full-Heusler TiRu2Ge was studied in PET-MAD-S 1.6 (machine-learned potential), where its lowest zone-center optical phonon frequency (negative if imaginary) equals 196.5 cm⁻¹. Within HSE06, MoWSe6 [P4/n, tetragonal] is found to have an average volume per atom of 31.1 Å³/atom.